Calculations on Ba2BiNbO6 (No. 146) with PBE yield a volume of 16.2 Å³ per atom. Calculations on BaCaBi (No. 194) with r2SCAN yield a volume of 36.1 Å³ per atom. With r2SCAN, we obtain for USc2Ti2Pt5 (No. 63) a volume of 18.4 Å³ per atom. With r2SCAN, we obtain for Au3Ga (No. 194) a volume of 17.2 Å³ per atom. With r2SCAN, we obtain for CaY2Ir (Pnma) a volume of 27.6 Å³ per atom. Calculations on HfMnFe4 (No. 216) with r2SCAN yield a volume of 13.4 Å³ per atom. Calculations on NaFeSe2 (No. 122) with r2SCAN yield a volume of 26.5 Å³ per atom. With r²SCAN+rVV10, we obtain for Y4P3 (I4/mmm) a volume of 25.1 Å³ per atom.